Relaxed structures from a DFT study of the ligand transfer O* + COCl2 → O-COCl* + Cl*, which hands Cl to a top Si atom (originally bonded to 4 O) on amorphous SiO2 with 1.4 free OH per nm²

They can include metastable forms and reference structures, such as a clean host or a free molecule. Learned potentials proposed many of the starting structures, and made any amorphous part.

A slab (CCl2H8O59Si29), relaxed in r2SCAN+rVV10 with the first 34 atoms held:
99
Lattice="12.0481 0 0 -0.1842 12.0409 0 0 0 25" pbc="T T F"
H 6.495 8.504 6
H 1.397 2.37 6.221
H 5.891 4.253 6.189
H 11.44 11.547 6.235
O 0.269 11.591 6.618
O 0.771 2.226 6.933
O 8.161 3.645 7.092
H 10.633 4.226 7.212
Si 6.606 3.958 7.436
Si 6.571 8.685 7.449
Si 0.771 0.764 7.654
O 7.192 10.182 7.744
H 2.94 4.14 7.884
Si 9.444 3.98 8.027
O 5.941 2.668 8.148
O 7.549 7.546 8.092
O 5.076 8.57 8.086
O 2.237 0.405 8.21
O 6.488 5.182 8.481
O 9.145 0.083 8.704
O 11.695 0.874 8.784
O 9.067 5.368 8.81
O 3.884 10.753 8.875
O 9.703 2.679 8.951
Si 7.654 6.183 8.968
Si 7.948 10.878 9.001
Si 3.326 0.06 9.347
Si 10.2 1.178 9.301
Si 4.285 9.267 9.312
O 8.806 9.659 9.647
O 2.968 8.441 9.835
O 6.863 11.426 10.101
O 5.329 9.28 10.562
O 2.308 11.819 10.685
Si 2.977 4.289 9.355
O 3.061 5.882 9.525
Si 5.341 2.506 9.635
O 4.484 1.143 9.651
O 4.336 3.699 10.007
O 1.746 3.626 10.2
O 6.592 2.646 10.649
O 7.393 6.398 10.554
Si 2.858 7.041 10.601
O 10.459 1.069 10.868
O 1.395 6.81 11.263
Si 9.111 9.523 11.277
O 9.172 3.239 11.548
O 4.094 7.121 11.661
O 10.528 10.157 11.729
Si 7.068 11.62 11.683
Si 7.734 2.517 11.761
Si 1.367 3.314 11.76
O 9.013 7.992 11.785
O 8.109 0.937 11.866
Si 10.457 2.287 11.926
O 11.809 3.149 11.872
Si 7.74 7.002 12.016
Si 5.051 8.417 11.953
O 7.956 10.336 12.084
Si 2.03 0.288 12.165
O 2.091 1.928 12.231
O 6.453 7.865 12.522
O 0.317 11.896 12.503
O 5.791 11.917 12.647
O 1.776 4.633 12.655
Si 1.192 6.168 12.742
O 4.316 9.381 13.012
Si 11.338 10.745 13.016
O 7.213 2.98 13.193
O 8.064 5.891 13.15
O 10.219 1.57 13.332
O 11.741 6.118 13.347
O 2.83 11.633 13.254
O 0.218 9.534 13.567
O 1.95 7.29 13.676
Si 3.613 10.431 14.022
Cl 4.77 4.923 14.134
O 10.254 11.309 14.148
Si 9.333 0.509 14.23
Si 6.263 0.074 14.281
O 7.694 11.699 14.322
Si 1.205 8.563 14.419
Si 7.541 2.647 14.754
Si 8.275 5.689 14.771
O 2.473 9.549 14.863
O 4.858 11.162 14.867
O 6.259 1.573 14.983
Si 11.412 6.32 14.956
O 9.8 6.184 15.097
O 8.818 1.736 15.236
O 7.856 4.169 15.278
C 3.671 5.353 15.397
O 0.122 7.752 15.379
O 7.268 6.634 15.616
H 7.429 7.58 15.595
O 2.735 4.689 15.693
O -0.062 5.127 15.869
H 0.887 5.037 16.017
Cl 4.071 6.841 16.181

A slab (CCl2H8O59Si29), relaxed in r2SCAN+rVV10 with the first 34 atoms held:
99
Lattice="12.0481 0 0 -0.1842 12.0409 0 0 0 25" pbc="T T F"
H 6.495 8.504 6
H 1.397 2.37 6.221
H 5.891 4.253 6.189
H 11.44 11.547 6.235
O 0.269 11.591 6.618
O 0.771 2.226 6.933
O 8.161 3.645 7.092
H 10.633 4.226 7.212
Si 6.606 3.958 7.436
Si 6.571 8.685 7.449
Si 0.771 0.764 7.654
O 7.192 10.182 7.744
H 2.94 4.14 7.884
Si 9.444 3.98 8.027
O 5.941 2.668 8.148
O 7.549 7.546 8.092
O 5.076 8.57 8.086
O 2.237 0.405 8.21
O 6.488 5.182 8.481
O 9.145 0.083 8.704
O 11.695 0.874 8.784
O 9.067 5.368 8.81
O 3.884 10.753 8.875
O 9.703 2.679 8.951
Si 7.654 6.183 8.968
Si 7.948 10.878 9.001
Si 3.326 0.06 9.347
Si 10.2 1.178 9.301
Si 4.285 9.267 9.312
O 8.806 9.659 9.647
O 2.968 8.441 9.835
O 6.863 11.426 10.101
O 5.329 9.28 10.562
O 2.308 11.819 10.685
Si 2.976 4.294 9.355
O 3.069 5.886 9.524
Si 5.34 2.506 9.635
O 4.485 1.142 9.651
O 4.333 3.698 10.006
O 1.741 3.642 10.203
O 7.391 6.402 10.553
Si 2.86 7.042 10.602
O 6.586 2.651 10.656
O 10.464 1.07 10.869
O 1.397 6.812 11.261
Si 9.109 9.528 11.277
O 9.172 3.243 11.528
O 4.094 7.123 11.665
O 10.523 10.168 11.729
Si 7.068 11.623 11.682
O 8.117 0.935 11.847
Si 7.74 2.514 11.755
Si 1.364 3.323 11.761
O 9.012 7.996 11.785
Si 10.454 2.293 11.918
O 11.806 3.153 11.877
Si 7.739 7.006 12.013
Si 5.049 8.42 11.955
O 7.949 10.335 12.085
Si 2.03 0.298 12.162
O 2.093 1.937 12.222
O 6.453 7.865 12.528
O 0.312 11.918 12.495
O 5.791 11.932 12.643
O 1.749 4.642 12.665
Si 1.18 6.182 12.743
O 4.318 9.388 13.014
Si 11.339 10.763 13.009
O 8.067 5.895 13.147
O 7.251 2.965 13.2
O 10.202 1.598 13.336
O 11.711 6.147 13.319
O 2.823 11.635 13.253
O 0.226 9.56 13.558
O 1.931 7.304 13.677
Cl 4.65 4.592 13.989
Si 3.608 10.437 14.024
O 10.258 11.331 14.143
Si 9.332 0.52 14.233
Si 6.258 0.085 14.278
O 7.693 11.715 14.312
Si 1.197 8.578 14.417
Si 7.546 2.644 14.765
Si 8.259 5.685 14.768
Si 11.406 6.353 14.93
O 2.472 9.553 14.866
O 4.856 11.171 14.862
O 6.26 1.579 14.992
O 9.803 6.132 15.11
O 8.825 1.734 15.261
O 7.864 4.164 15.29
C 3.52 4.319 15.293
O 2.808 3.384 15.357
H 7.163 7.547 15.36
O 0.082 7.786 15.361
O 7.235 6.621 15.598
H 11.89 4.356 15.847
O 0.159 5.26 15.819
Cl 3.588 5.589 16.476

A slab (CCl2H8O59Si29), relaxed in r2SCAN+rVV10 with the first 34 atoms held:
99
Lattice="12.0481 0 0 -0.1842 12.0409 0 0 0 25" pbc="T T F"
H 6.495 8.504 6
H 1.397 2.37 6.221
H 5.891 4.253 6.189
H 11.44 11.547 6.235
O 0.269 11.591 6.618
O 0.771 2.226 6.933
O 8.161 3.645 7.092
H 10.633 4.226 7.212
Si 6.606 3.958 7.436
Si 6.571 8.685 7.449
Si 0.771 0.764 7.654
O 7.192 10.182 7.744
H 2.94 4.14 7.884
Si 9.444 3.98 8.027
O 5.941 2.668 8.148
O 7.549 7.546 8.092
O 5.076 8.57 8.086
O 2.237 0.405 8.21
O 6.488 5.182 8.481
O 9.145 0.083 8.704
O 11.695 0.874 8.784
O 9.067 5.368 8.81
O 3.884 10.753 8.875
O 9.703 2.679 8.951
Si 7.654 6.183 8.968
Si 7.948 10.878 9.001
Si 3.326 0.06 9.347
Si 10.2 1.178 9.301
Si 4.285 9.267 9.312
O 8.806 9.659 9.647
O 2.968 8.441 9.835
O 6.863 11.426 10.101
O 5.329 9.28 10.562
O 2.308 11.819 10.685
Si 2.984 4.292 9.357
O 3.067 5.885 9.526
Si 5.345 2.503 9.633
O 4.483 1.142 9.653
O 4.342 3.698 10.007
O 1.753 3.635 10.209
O 6.61 2.633 10.627
O 7.387 6.406 10.55
Si 2.865 7.041 10.607
O 10.452 1.069 10.871
O 1.41 6.797 11.285
Si 9.121 9.523 11.271
O 9.176 3.235 11.571
O 4.1 7.122 11.666
O 10.55 10.142 11.696
Si 7.079 11.62 11.684
Si 7.73 2.522 11.762
Si 1.37 3.314 11.764
O 9.016 7.993 11.78
O 8.107 0.943 11.891
Si 10.462 2.279 11.938
O 11.814 3.145 11.871
Si 7.737 7.011 12.009
Si 5.051 8.422 11.955
O 7.979 10.346 12.085
Si 2.029 0.284 12.163
O 2.097 1.926 12.235
O 6.459 7.88 12.524
O 0.316 11.894 12.488
O 1.783 4.618 12.683
O 5.801 11.893 12.653
Si 1.206 6.158 12.766
O 4.307 9.382 13.013
Si 11.333 10.742 12.994
O 8.063 5.898 13.138
O 7.166 3.009 13.167
O 2.826 11.634 13.258
O 10.254 1.565 13.35
O 11.743 6.105 13.356
O 0.221 9.536 13.552
O 1.945 7.287 13.704
Si 3.61 10.432 14.027
O 10.229 11.286 14.102
Si 6.267 0.066 14.286
Si 9.345 0.517 14.251
Si 1.198 8.572 14.416
O 7.698 11.702 14.357
Si 7.493 2.668 14.723
Si 8.24 5.696 14.758
Si 11.39 6.341 14.949
O 2.467 9.553 14.87
O 4.855 11.159 14.872
O 6.228 1.578 14.958
O 9.785 6.151 15.096
O 8.783 1.783 15.189
Cl 1.115 1.962 15.287
O 7.794 4.188 15.266
O 0.096 7.771 15.377
H 7.314 7.603 15.47
O 7.23 6.654 15.584
O -0.026 5.171 15.883
H 0.84 5.326 16.264
O 11.084 0.917 16.424
C 12.02 1.626 16.548
Cl 0.373 2.429 18.034

A slab (CCl2H8O59Si29), relaxed in r2SCAN+rVV10 with the first 34 atoms held:
99
Lattice="12.0481 0 0 -0.1842 12.0409 0 0 0 25" pbc="T T F"
H 6.495 8.504 6
H 1.397 2.37 6.221
H 5.891 4.253 6.189
H 11.44 11.547 6.235
O 0.269 11.591 6.618
O 0.771 2.226 6.933
O 8.161 3.645 7.092
H 10.633 4.226 7.212
Si 6.606 3.958 7.436
Si 6.571 8.685 7.449
Si 0.771 0.764 7.654
O 7.192 10.182 7.744
H 2.94 4.14 7.884
Si 9.444 3.98 8.027
O 5.941 2.668 8.148
O 7.549 7.546 8.092
O 5.076 8.57 8.086
O 2.237 0.405 8.21
O 6.488 5.182 8.481
O 9.145 0.083 8.704
O 11.695 0.874 8.784
O 9.067 5.368 8.81
O 3.884 10.753 8.875
O 9.703 2.679 8.951
Si 7.654 6.183 8.968
Si 7.948 10.878 9.001
Si 3.326 0.06 9.347
Si 10.2 1.178 9.301
Si 4.285 9.267 9.312
O 8.806 9.659 9.647
O 2.968 8.441 9.835
O 6.863 11.426 10.101
O 5.329 9.28 10.562
O 2.308 11.819 10.685
Si 3.038 4.293 9.377
O 4.463 1.149 9.641
Si 5.366 2.468 9.626
O 3.007 5.879 9.621
O 4.43 3.718 10.016
O 1.829 3.586 10.202
O 6.702 2.348 10.538
O 7.352 6.404 10.542
Si 2.821 7.07 10.672
O 10.392 1.069 10.877
Si 9.121 9.465 11.26
O 1.391 6.918 11.437
O 9.122 3.211 11.589
O 10.566 10.07 11.638
O 11.798 3.227 11.688
O 4.071 7.138 11.712
Si 7.062 11.553 11.7
Si 7.703 2.471 11.77
Si 1.373 3.356 11.754
O 8.991 7.94 11.775
Si 10.486 2.331 11.89
Si 7.685 6.989 12.018
Si 5.037 8.433 11.954
Si 2.002 0.311 12.147
O 7.982 10.301 12.076
O 8.167 0.87 12.17
O 2.021 1.945 12.246
O 0.3 11.865 12.446
O 6.438 7.902 12.521
O 1.811 4.676 12.641
O 5.758 11.856 12.599
Si 1.125 6.172 12.871
O 4.269 9.429 12.944
Si 11.262 10.761 12.942
O 6.896 3.038 13.003
O 7.911 5.84 13.122
O 2.838 11.713 13.229
O 10.367 1.654 13.33
O 11.681 5.82 13.399
O 0.105 9.591 13.65
Si 9.128 0.593 13.908
O 1.626 7.324 13.942
O 10.051 11.368 13.874
Si 3.615 10.493 13.961
Si 6.196 0.017 14.258
H 11.3 2.666 14.328
O 7.595 11.674 14.385
Si 1.189 8.78 14.527
Si 7.157 2.679 14.578
O 11.892 3.403 14.571
Si 11.26 4.875 14.678
Si 8.149 5.413 14.693
O 6.001 1.54 14.843
O 8.565 1.903 14.805
O 9.665 4.856 14.754
O 2.512 9.663 14.819
O 4.831 11.118 14.862
O 7.194 4.167 15.209
O 10.395 8.178 15.473
O 7.883 6.645 15.684
H 8.574 7.321 15.739
O 0.483 8.647 16.037
C 11.245 8.471 16.266
Cl 0.031 5.589 16.404
Cl 10.885 8.732 17.952

A slab (CCl2H8O59Si29), relaxed in r2SCAN+rVV10 with the first 34 atoms held:
99
Lattice="12.0481 0 0 -0.1842 12.0409 0 0 0 25" pbc="T T F"
H 6.495 8.504 6
H 1.397 2.37 6.221
H 5.891 4.253 6.189
H 11.44 11.547 6.235
O 0.269 11.591 6.618
O 0.771 2.226 6.933
O 8.161 3.645 7.092
H 10.633 4.226 7.212
Si 6.606 3.958 7.436
Si 6.571 8.685 7.449
Si 0.771 0.764 7.654
O 7.192 10.182 7.744
H 2.94 4.14 7.884
Si 9.444 3.98 8.027
O 5.941 2.668 8.148
O 7.549 7.546 8.092
O 5.076 8.57 8.086
O 2.237 0.405 8.21
O 6.488 5.182 8.481
O 9.145 0.083 8.704
O 11.695 0.874 8.784
O 9.067 5.368 8.81
O 3.884 10.753 8.875
O 9.703 2.679 8.951
Si 7.654 6.183 8.968
Si 7.948 10.878 9.001
Si 3.326 0.06 9.347
Si 10.2 1.178 9.301
Si 4.285 9.267 9.312
O 8.806 9.659 9.647
O 2.968 8.441 9.835
O 6.863 11.426 10.101
O 5.329 9.28 10.562
O 2.308 11.819 10.685
Si 3.024 4.291 9.378
O 4.461 1.151 9.639
Si 5.36 2.473 9.626
O 2.985 5.876 9.625
O 4.419 3.72 10.014
O 1.817 3.58 10.204
O 7.321 6.42 10.53
O 6.687 2.357 10.55
Si 2.816 7.072 10.675
O 10.406 1.073 10.879
Si 9.132 9.451 11.263
O 1.392 6.932 11.452
O 9.109 3.203 11.591
O 11.77 3.254 11.702
O 4.075 7.131 11.704
O 10.583 10.017 11.685
Si 7.074 11.545 11.699
Si 7.696 2.456 11.777
Si 1.347 3.359 11.753
O 8.974 7.924 11.772
Si 10.475 2.331 11.901
Si 5.021 8.44 11.947
Si 7.645 7.004 12.004
O 8.001 10.299 12.073
Si 2.008 0.296 12.156
O 8.172 0.862 12.161
O 1.954 1.93 12.244
O 6.427 7.939 12.524
O 0.353 11.749 12.509
O 1.791 4.676 12.641
O 5.772 11.835 12.604
Si 1.121 6.178 12.882
O 4.238 9.439 12.911
O 6.904 3.004 13.029
Si 11.273 10.688 13.009
O 7.791 5.829 13.09
O 2.909 11.778 13.217
O 10.376 1.65 13.343
O 11.661 5.85 13.386
O 0.014 9.493 13.799
Si 9.151 0.577 13.929
Si 3.63 10.517 13.936
O 10.068 11.357 13.902
O 1.637 7.302 13.968
Si 6.033 12.019 14.262
H 11.37 2.708 14.403
O 7.617 11.65 14.381
O 9.575 4.717 14.525
Si 7.159 2.627 14.601
O 11.915 3.483 14.628
Si 11.16 4.904 14.631
Si 8.088 5.34 14.614
Si 1.219 8.753 14.593
O 8.574 1.871 14.837
O 2.498 9.722 14.763
O 6.008 1.492 14.865
O 4.858 11.076 14.861
O 7.16 4.118 15.234
O 7.946 6.642 15.547
O 0.619 8.616 16.139
Cl 11.571 5.782 16.415
H 7.843 6.548 16.496
O 2.474 7.711 17.048
C 1.384 8.177 17.131
Cl 0.547 8.383 18.66

A slab (CCl2H8O59Si29), relaxed in r2SCAN+rVV10 with the first 34 atoms held:
99
Lattice="12.0481 0 0 -0.1842 12.0409 0 0 0 25" pbc="T T F"
H 6.495 8.504 6
H 1.397 2.37 6.221
H 5.891 4.253 6.189
H 11.44 11.547 6.235
O 0.269 11.591 6.618
O 0.771 2.226 6.933
O 8.161 3.645 7.092
H 10.633 4.226 7.212
Si 6.606 3.958 7.436
Si 6.571 8.685 7.449
Si 0.771 0.764 7.654
O 7.192 10.182 7.744
H 2.94 4.14 7.884
Si 9.444 3.98 8.027
O 5.941 2.668 8.148
O 7.549 7.546 8.092
O 5.076 8.57 8.086
O 2.237 0.405 8.21
O 6.488 5.182 8.481
O 9.145 0.083 8.704
O 11.695 0.874 8.784
O 9.067 5.368 8.81
O 3.884 10.753 8.875
O 9.703 2.679 8.951
Si 7.654 6.183 8.968
Si 7.948 10.878 9.001
Si 3.326 0.06 9.347
Si 10.2 1.178 9.301
Si 4.285 9.267 9.312
O 8.806 9.659 9.647
O 2.968 8.441 9.835
O 6.863 11.426 10.101
O 5.329 9.28 10.562
O 2.308 11.819 10.685
Si 3.031 4.298 9.38
O 4.461 1.152 9.641
Si 5.362 2.472 9.625
O 2.994 5.883 9.631
O 4.425 3.722 10.014
O 1.825 3.596 10.215
O 6.695 2.354 10.542
O 7.34 6.409 10.536
Si 2.812 7.076 10.683
O 10.395 1.069 10.877
Si 9.129 9.46 11.262
O 1.386 6.926 11.458
O 9.115 3.21 11.593
O 11.782 3.24 11.69
O 4.068 7.141 11.716
O 10.579 10.042 11.661
Si 7.068 11.55 11.699
Si 7.698 2.466 11.772
Si 1.356 3.366 11.762
O 8.986 7.933 11.773
Si 10.481 2.332 11.89
Si 7.672 6.994 12.009
Si 5.033 8.436 11.951
O 7.993 10.302 12.075
Si 2.006 0.311 12.151
O 8.169 0.869 12.164
O 1.993 1.946 12.248
O 6.436 7.91 12.52
O 0.321 11.823 12.467
O 5.767 11.85 12.603
O 1.767 4.682 12.667
Si 1.099 6.189 12.896
O 4.272 9.444 12.927
O 6.896 3.026 13.012
Si 11.272 10.735 12.97
O 7.873 5.822 13.096
O 2.872 11.747 13.223
O 10.369 1.651 13.328
O 11.64 5.872 13.419
O 0.081 9.566 13.723
Si 9.14 0.587 13.913
Si 3.629 10.509 13.947
O 10.059 11.368 13.877
O 1.621 7.326 13.969
Si 6.209 0.003 14.261
H 11.153 2.743 14.352
O 7.608 11.669 14.386
Si 7.161 2.657 14.584
O 11.739 3.475 14.62
Si 1.205 8.782 14.58
Si 11.187 4.976 14.726
Si 8.042 5.446 14.677
O 8.577 1.9 14.81
O 2.527 9.686 14.791
O 6.009 1.522 14.854
O 9.594 5.06 14.877
O 4.848 11.105 14.863
O 7.185 4.141 15.222
O 7.559 6.753 15.482
Cl 10.124 8.58 15.87
O 0.676 8.634 16.131
Cl 0.022 5.666 16.423
H 7.64 6.791 16.436
C 11.617 8.665 16.844
O 11.566 8.733 18.022

A slab (CCl2H8O59Si29), relaxed in r2SCAN+rVV10 with the first 34 atoms held:
99
Lattice="12.0481 0 0 -0.1842 12.0409 0 0 0 25" pbc="T T F"
H 6.495 8.504 6
H 1.397 2.37 6.221
H 5.891 4.253 6.189
H 11.44 11.547 6.235
O 0.269 11.591 6.618
O 0.771 2.226 6.933
O 8.161 3.645 7.092
H 10.633 4.226 7.212
Si 6.606 3.958 7.436
Si 6.571 8.685 7.449
Si 0.771 0.764 7.654
O 7.192 10.182 7.744
H 2.94 4.14 7.884
Si 9.444 3.98 8.027
O 5.941 2.668 8.148
O 7.549 7.546 8.092
O 5.076 8.57 8.086
O 2.237 0.405 8.21
O 6.488 5.182 8.481
O 9.145 0.083 8.704
O 11.695 0.874 8.784
O 9.067 5.368 8.81
O 3.884 10.753 8.875
O 9.703 2.679 8.951
Si 7.654 6.183 8.968
Si 7.948 10.878 9.001
Si 3.326 0.06 9.347
Si 10.2 1.178 9.301
Si 4.285 9.267 9.312
O 8.806 9.659 9.647
O 2.968 8.441 9.835
O 6.863 11.426 10.101
O 5.329 9.28 10.562
O 2.308 11.819 10.685
Si 2.944 4.308 9.372
O 4.468 1.156 9.649
Si 5.323 2.519 9.628
O 2.951 5.895 9.607
O 4.319 3.721 9.99
O 1.722 3.654 10.238
O 7.326 6.412 10.534
O 6.569 2.64 10.644
Si 2.826 7.077 10.672
O 10.48 1.099 10.872
Si 9.126 9.479 11.288
O 9.131 3.25 11.54
O 1.409 6.953 11.456
Si 7.715 2.488 11.746
O 4.088 7.133 11.701
Si 7.103 11.6 11.672
O 8.137 0.92 11.819
Si 1.318 3.37 11.796
O 8.973 7.935 11.768
O 10.551 10.066 11.817
Si 10.429 2.322 11.927
O 11.76 3.215 11.884
Si 5.046 8.436 11.941
Si 7.66 6.988 12.005
O 7.984 10.319 12.08
Si 2.039 0.322 12.161
O 2.025 1.963 12.239
O 6.442 7.923 12.536
O 0.36 11.837 12.522
O 5.826 11.882 12.634
O 1.686 4.694 12.723
Si 1.083 6.225 12.877
O 4.287 9.451 12.91
O 7.795 5.807 13.101
Si 11.353 10.732 13.083
O 7.177 2.874 13.186
O 2.922 11.76 13.234
O 10.211 1.621 13.345
O 11.555 6.103 13.261
O 0.237 9.558 13.74
Si 3.717 10.536 13.945
O 1.694 7.288 13.987
O 10.279 11.367 14.171
Si 6.314 0.006 14.261
Si 9.349 0.558 14.25
O 7.745 11.7 14.303
Si 1.366 8.772 14.578
Si 7.954 5.403 14.692
Si 10.806 6.139 14.712
Si 7.372 2.548 14.766
O 9.562 5.133 14.795
O 2.661 9.688 14.838
O 4.961 11.086 14.858
O 6.163 1.458 14.991
Cl 9.992 8.03 14.958
O 8.745 1.773 15.232
O 7.275 4.054 15.329
H 7.551 7.457 15.463
O 7.315 6.544 15.635
O 11.817 5.773 15.906
O 0.817 8.406 16.125
H 0.311 6.474 16.283
O 0.176 10.502 16.651
C 0.287 9.348 16.907
Cl 11.796 8.631 18.408
